AuK3H2 (P21/m) | r2SCAN+rVV10 | me* along b: 0.62 m0 | me* at 26° from [101]: 0.64 m0 | me* at 4° from [10−1]: 0.82 m0
Pb4TlSb3O13 (R3m) | r²SCAN | in-plane (ab) electron effective mass: 0.36 m0 | conduction-band effective mass along c: 0.30 m0
CeAcBeN3 (P21/m) | r²SCAN | me* along b: 0.58 m0 | me* at 12° from c: 0.79 m0 | conduction-band effective mass 12° off the bc-plane normal: 4.6 m0
CuAlF6 (R-3) | r²SCAN | in-plane (ab) electron effective mass: 19 m0 | conduction-band effective mass along c: 8.1 m0
RaCuFeCmO5 (P4mm) | r2SCAN+U | in-plane (ab) electron effective mass: 0.69 m0
TlRbSe (P21/m) | r2SCAN+rVV10 | me* along b: 0.21 m0 | me* at 8° from [10−1]: 0.37 m0 | me* at 2° from [101]: 1.7 m0
CdRbAsO4 (P21/m) | r²SCAN | electron effective mass in a direction tilted 3 degrees from the a axis: 0.37 m0 | me* along b: 0.40 m0 | electron mass 3° off the ab-plane normal: 0.60 m0
PuZnRbF6 (Imma) | r²SCAN | me* along b: 34 m0
OsClF3 (P-1) | r2SCAN+rVV10 | electron effective mass in a direction tilted 9 degrees from the a axis: 1.7 m0 | me* at 19° from [111]: 7.2 m0
AcRuTlH6 (P3m1) | r²SCAN | in-plane (ab) electron effective mass: 0.96 m0 | conduction-band effective mass along c: 1.2 m0
LiGeSbF6 (P3) | r2SCAN+rVV10 | in-plane (ab) electron effective mass: 1.6 m0 | conduction-band effective mass along c: 1.3 m0
NpBr3F (Ima2) | r2SCAN+rVV10 | effective electron mass in the a direction: 7.7 m0 | conduction-band effective mass along c: 14 m0 | me* along b: 16 m0
OsSb2 (Pnnm) | r²SCAN | effective electron mass in the a direction: 0.51 m0 | conduction-band effective mass along c: 0.55 m0 | me* along b: 1.6 m0
RuAg3Ca2O6 (C2/m) | r²SCAN | effective electron mass in the a direction: 1.7 m0 | me* along b: 1.9 m0 | effective electron mass along c*: 4.5 m0
Ti4GeP6O24 (R3) | r2SCAN+U | in-plane (ab) electron effective mass: 28 m0
CsZn4B3O9 (P2/c) | r²SCAN | me* at 10° from [101]: 0.51 m0 | electron mass transverse to that direction: 0.45 m0